DFT results

- Y at the symmetric [12̄10] tilt grain boundary with (101̄2) boundary plane in hcp Ru, 0.69 nm² per solute atom: RPBE (remark: the same calculation in r2SCAN missed its lab check) E_seg at the most favorable segregation site, relative to a substitutional site in bulk Ru (negative if bound) -1.42 eV
- interfacial Ag at coincident Ru(0001)/3C-SiC(111) (Si-terminated), solute at the most open of the Ru sites, 0.76 nm² of interface per solute, matching 4:3 surface unit cells, rotated 30°, SiC at 1.4% and 1.4% strain: r2SCAN meta-GGA (remark: not checked against measurements; an idealized interface, with no sites tried inside the SiC) solute segregation energy, referenced to a substitutional site in bulk Ru (negative values favour segregation) -0.89 eV